At the PBEsol level, spinel CdY$_{2}$S$_{4}$ (No. 227) ((001)-plane biaxial strain: +1%, cell clamped out of plane) (remark: doubtful) shows a mean electronic relative permittivity of 6.404 and a long-wavelength refractive index (mean over directions) of 2.531.